compound	space group	method	result
Rb2PbZrSe4	P2/m	r2SCAN+rVV10	occupation n_4p per Se atom 4.8; VBM-referenced center of mass of the occupied Se 4p partial DOS -2.47 eV
Ca2MgAu7	P-4m2, #115	DFT-r2SCAN	average Bader charge of Ca 1.48 e; average Bader charge of Mg 1.61 e; average Bader charge of Au -0.65 e